DFT results

## In2GaAlO6 (indium gallium aluminum oxide) (Cm), +6.75% [001]/[010] shear strain
HSE06@PBE results
theoretical band gap: 3.36 eV

## CuLi2Sb (copper lithium antimonide) (Fm-3m)
r2SCAN results
theoretical band gap: 0.00 eV